First-principles data

compound  system  method  remark  segregation energy from a substitutional site in bulk Mo (negative if bound) [eV]
Ti at the bcc Mo Σ5 (310)[001] symmetric tilt GB  substitutional at a Mo site 2.1 Å from the GB plane, one solute per 0.78 nm²  DFT-r2SCAN  this method missed its lab check  0.24